Mg3Cd2ZnS6 (space group P-4m2)
functional: BEEF-vdW
B0: 55 GPa

ordered Hf0.5Zr0.5GeO4 (space group C2/m)
functional: PBEsol
B0: 223 GPa

HgInPSe (space group R3m)
functional: PBEsol
B0: 59 GPa

CoNiAg2 (space group P-6m2)
functional: SevenNet-l3i5 (machine-learned potential)
B0: 138 GPa

Y2Co2CIn2 (space group C2/m)
functional: PET-OMat-S (machine-learned potential)
B0: 81 GPa

MgB2Te4 (space group I4/m)
functional: SevenNet-l3i5 (machine-learned potential)
B0: 26 GPa

FeRh2Al (space group P4/mmm)
functional: PET-OMat-S (machine-learned potential)
B0: 185 GPa

Mg3Hg3Se5Te (space group P3m1)
functional: PET-OMat-S+D3(BJ) (machine-learned potential)
B0: 46 GPa

Co3RhAl4 (space group Im-3m)
functional: PBEsol
B0: 197 GPa

Mn2C (space group P63/mmc), same cell size and shape as Mn2N
functional: r2SCAN
B0: 359 GPa

AgCuSnTe3 (space group P21/m)
functional: SevenNet-l3i5 (machine-learned potential)
B0: 35 GPa

cadmium aluminum oxide (CdAl2O4) (space group R3m)
functional: PBEsol
remark: doubtful: the cell is unstable against strain in DFT
B0: 181 GPa

BaBi2HfO6 (space group R3)
functional: PBEsol
remark: doubtful: the cell is unstable against strain in DFT
B0: 100 GPa

NiAs-type niobium(II) sulfide, NiAs-type starting geometry
functional: PBEsol
B0: 200 GPa

TaIrCu4 (space group F-43m)
functional: PBEsol
B0: 238 GPa

HfSi3C4 (space group Amm2)
functional: PBEsol
B0: 192 GPa

MnP-type palladium monosilicide
functional: HISS
B0: 174 GPa

Mn5HgSe3Te3 (space group P3m1)
functional: SevenNet-l3i5 (machine-learned potential)
B0: 39 GPa

Al2SeS (space group P21/m), on the lattice of Ga2SeS
functional: PET-OMAD-S+D3(BJ) (machine-learned potential)
B0: 45 GPa

Ni8Mg (space group I4/mmm)
functional: PBEsol
B0: 188 GPa

ZrWSe2Te2 (space group P-3m1)
functional: rev-vdW-DF2
B0: 38 GPa

Ti2Ta2Ru2Co3Ni3 (space group P1)
functional: MACE-MPA-0 (machine-learned potential)
B0: 213 GPa

Nb2Mn3Al (space group P4/mmm)
functional: PET-OMat-S (machine-learned potential)
B0: 163 GPa

Ag2Cu3PdSn2 (space group Pm)
functional: PET-OMat-S (machine-learned potential)
B0: 95 GPa